First-principles data

ScCoNi2B2 (Cccm); LDA (remark: doubtful: it includes the strain energy of another functional's geometry); alloy formation enthalpy from the P6/mmm parent compounds ScCo3B2 and ScNi3B2: -19.14 meV atom⁻¹